Calculated properties

With r2SCAN, we obtain for Zr substituting for Al at the (101)[010] symmetric tilt grain boundary in θ-CuAl2 (substituting for Al 2.9 Å from the boundary plane, one solute atom per 0.92 nm²) (remark: not checked against measurements; a lower structure of the clean boundary exists; the solute relaxes over 1 Å off that site) a segregation energy from substitutional solution in the CuAl<sub>2</sub> bulk (negative when the solute is bound) of -0.10 eV.

Calculations on a lone Mo adatom on 3% biaxially compressed Au(111) with PBEsol (remark: not checked against measurements; the adatom is metastable, as it's lower once it enters or rearranges the surface) yield a hopping barrier along the easiest diffusion direction of 0.048 eV.

With r2SCAN, we obtain for a phosphorus-for-aluminum substitution in wurtzite aluminum nitride in P6<sub>3</sub>mc (spin state with total moment 1 μB for defect charge +1 and 0 μB for defect charge 0, metastable form of the defect at charge 0) (remark: one charge is never the lowest (negative U); the carrier changes its orbital on the way; one vibration describes it poorly; from an extrapolated curve; such barriers missed their lab check, and real ones can be far lower) an electron capture barrier E<sub>b</sub> (classical, CCD, initial charge state q = +1) of 0.02 eV and a classical hole capture barrier at charge 0 from the configuration coordinate diagram of 0.29 eV.

With r2SCAN, we obtain for a Zn atom (neighbours O at 1.92, 1.95, 1.96 and 2.07 Å; nearest metal Zn at 2.64 Å) in amorphous indium zinc oxide with an atomic In:Zn ratio of 1:2 (pristine, quenched model 5) (remark: not checked against measurements; a learned potential made the glass) a Zn 1s XPS binding energy shift (initial-state approximation) referenced to the mean of all Zn sites in the defect-free film of 0.05 eV.

Calculations on a cluster of 2 Mg atoms on the bare GaN(10-10) surface (lowest-lying isomer found, unreacted with the support) with PBEsol (remark: the same calculation in r2SCAN+rVV10 missed its lab check) yield a per-atom energy with the bulk metal as zero of 0.06 eV and a per-atom atomisation energy of the adsorbed cluster into gas-phase atoms, leaving the clean slab of 1.65 eV.

With ωB97M-V//ωB97X-D3(BJ), we obtain for the ligand-exchange pathway from HfCl<sub>4</sub> + GeH<sub>4</sub> to HfHCl<sub>3</sub> + GeH<sub>3</sub>Cl in the gas phase (remark: not checked against measurements) an enthalpy of reaction at 298 K of 129.4 kJ/mol, a ΔG<sub>rxn</sub> (100 °C, 1 bar) of 118.7 kJ/mol, a ΔG<sub>rxn</sub> (200 °C, 1 bar) of 115.5 kJ/mol, a ΔG<sub>rxn</sub> (300 °C, 1 bar) of 112.3 kJ/mol and a ΔG<sub>rxn</sub> (400 °C, 1 bar) of 109.0 kJ/mol.

Calculations on the reaction Al(CH3)2Cl* → Al(CH3)Cl* + CH3* on Al-terminated Al3Ta(110) precovered with 8.6 Cl per nm² (1.4 nm² cell) with rev-vdW-DF2 (remark: this method missed its lab check on clean surfaces' barriers; the surface itself rearranges; an adsorbed state may be short-lived; the layer has a lower arrangement that the search missed; may include a further rebuilding of the surface; no saddle, and the path may rise further; the reactant is unbound in this method, so this means little) yield an energy of the highest point on the proposed path relative to the adsorbed reactant of 0.07 eV.

With r2SCAN+rVV10, we obtain for a two-layer MoSSe stack with atomic planes Se, Mo, S, S, Mo, Se from bottom to top, under interlayer sliding from AbA BcB into AbA CaC stacking (P = 4 GPa along the layer normal, ABC notation starting at the bottom, uppercase for anion sites) (remark: not checked against measurements) a γ<sub>DW</sub> (shear, Frenkel-Kontorova) of 1.424 eV/nm, a formation energy of a tensile domain wall within the FK model of 2.307 eV/nm and a domain wall width w<sub>tensile</sub> (FK model) of 4.14 nm.

Calculations on a rhodium-for-niobium substitution in niobium trialuminide in I4/mmm with r2SCAN yield a Bader charge on Rh of -2.38 e, a μ(Rh) of 0 μB, a relaxation volume of -4.0 Å3 and a minimum Rh-Al distance of 2.51 Å.

With HSE06, we obtain for a palladium-for-aluminum substitution in ordered Ga<sub>0.875</sub>Al<sub>0.125</sub>As in F-43m (alloy with an ordered atomic arrangement) a PL band width W(300 K) for electron capture by the 0 state of 0.18 eV.

With r2SCAN, we obtain for an unsupported nanowire of diameter 1.5 nm with its axis along [100], made of Al<sub>3</sub>Os<sub>2</sub> in I4/mmm (40 atoms per unit cell, composition Al<sub>24</sub>Os<sub>16</sub>) a N<sub>broken</sub>/N<sub>bulk</sub> for bonds no longer than 3.2 Å in the ideal cut of 17 % and a fraction of atoms with CN < CN_bulk in the ideal bulk-truncated structure of 60 %.

With ωB97M-V/C-PCM//B3LYP-D4, we obtain for water-induced Si–O bond scission in aqueous Si(OSiH<sub>3</sub>)(OH)<sub>2</sub>-OSiH<sub>3</sub> (a molecular model of SiO<sub>2</sub>) (competing associative path, not the lowest found, 6 extra explicit waters, pure water) (remark: this method missed its lab check) a Δ‡G at 25 °C (greatest increase from the reactants or any preceding local minimum) of 81.6 kJ/mol.

With rev-vdW-DF2, we obtain for the band of the Si-O stretch of OH bonded to Si (the 3rd highest in wavenumber of 3 such; one mode per cell) at the reacting site after the step O-H* + Si(nPr)(OMe)3 → O-Si(OMe)3* + C3H8 on low-cristobalite SiO<sub>2</sub>(101) (single-silanol coverage: 4.9 nm⁻²) (A<sub>cell</sub> = 1.6 nm²) (remark: not checked against measurements; the product may have lower forms) an out-of-plane IR intensity per cell of 26 km/mol.

Calculations on a shorted capacitor of polar (Pca21) Hf0.5Zr0.5O2 (111) between Ir(111) electrodes (6 cation planes thick, ordered alloy, fcc Ir strained to fit the film, abrupt single-domain model, polarization counted from cubic fluorite, with 1/2 O removed and 1/2 F added for each outermost cation at its top interface, polarized toward the top interface) with r2SCAN+rVV10 (remark: not checked against measurements) yield an out-of-plane zero-field polarization of the structure at the film center, relative to cubic fluorite of 31.9 μC/cm2, an electric flux density D at mid-thickness of the film of 31.9 μC/cm2, an ε<sub>zz</sub> at the film center (relative to bulk at the same in-plane lattice) of 0.0 % and an avg. out-of-plane polar cation–anion offset (bulk) of 0.17 Å.

With HISS, we obtain for F on O's site next to a vacancy of Zn in wurtzite ZnO in P63mc (net spin 2 μB at charge +1 and 1 μB at charge 0) (remark: such values missed their lab check) a vertical emission energy for recombination of a conduction band electron with the defect in charge state +1 of 1.47 eV and a vertical absorption energy for exciting a valence band electron to the defect at charge +1 of 1.99 eV.

Calculations on the recoil ejection of F from the surface of fluorinated bixbyite In2O3(111), with 3.4 bridging F per nm² (kick 50° from the outward normal at a random open azimuth to the F atom, which has 2 F-In bonds to the surface and is outermost, 1.78 nm² cell at 0 K) with r2SCAN molecular dynamics (remark: not checked against measurements) yield an estimated final outward KE of ejected F following a recoil of 9.617 eV of 0.15 eV, an estimated final outward KE of ejected F following a recoil of 10.58 eV of 0.49 eV and an estimated final outward KE of ejected F following a recoil of 11.78 eV of 0.98 eV.